Simulation summary

| Formula | Case | Theory | Remark | Result |
|---|---|---|---|---|
| γ-InSe in space group R3m with Br on 3.12% of its Se sites, N(Br) = 5.3×10²⁰ cm⁻³ | layered bulk, ordered neutral dopant array, 3m site with 3 nearest In in its layer's upper half along z, undoped-host r2SCAN+rVV10 cell, no SOC | HSE06 on r2SCAN+rVV10 geometries | this method missed its lab check; another form is close in energy, and other methods may prefer it; the sampled k-points may miss some valleys | increase in the absorption threshold energy on adding the same number of electrons to the undoped host in jellium 0.901 eV; electron optical mass in the jellium-doped pure host at equal carrier density 0.328 mₑ; bare plasma frequency ωp of the dopant-free host with equally many electrons in jellium 1.49 eV |
| I-substituted ZnSe (F-43m, 3.12% I occupancy on the Se site, 6.9×10²⁰ cm⁻³) | neutral dopants arranged periodically, fixed undoped r2SCAN cell, without spin-orbit interaction | TASK on r2SCAN geometries | the same calculation in HSE06 missed its lab check | Burstein–Moss shift of the undoped host at the same electron concentration in the rigid-band approximation 1.156 eV; m*_opt (undoped host, rigid bands, same electron concentration) 0.412 mₑ; unscreened ħω_p (undoped host, rigid bands, same electron concentration) 1.52 eV |
| Si-substituted GaSb (F-43m, 3.12% Si occupancy on the Sb site, 5.5×10²⁰ cm⁻³) | regular array of uncharged dopant atoms, r2SCAN+rVV10-optimized cell of the undoped host, spin-orbit effects omitted | r2SCAN meta-GGA | the same calculation in HSE06 missed its lab check | optical band gap widening 0.484 eV; hole effective mass from the plasma frequency 0.323 mₑ; intraband plasma frequency 1.53 eV |
| Cu-substituted CdTe (F-43m, 6.25% Cu occupancy on the Cd site, 9.0×10²⁰ cm⁻³) | regular array of uncharged dopant atoms, r2SCAN+rVV10-optimized cell of the undoped host, spin-orbit effects omitted | TASK on r2SCAN geometries | the same calculation in HSE06 missed its lab check | optical band gap widening 0.080 eV |